Computed values

orthorhombic TiTaMo6 (space group Amm2, orthorhombic) / SevenNet-0 (machine-learned potential) (remark: without LO-TO splitting) / top zone-centre optical mode 206 1/cm
cubic Sn3Pb5 (space group P-43m, cubic) / hybrid DFT (HSE06) (remark: without LO-TO splitting) / top zone-centre optical mode 146 1/cm
MgCdHg4Te6 (space group P3m1), +0.5% biaxial strain in the (0001) plane / PET-OMat-S (machine-learned potential) (remark: without LO-TO splitting) / top zone-centre optical mode 244 1/cm
In5As4Sb (space group R3m), at 0.5 GPa / DFT (PBEsol) (remark: without LO-TO splitting) / top zone-centre optical mode 219 1/cm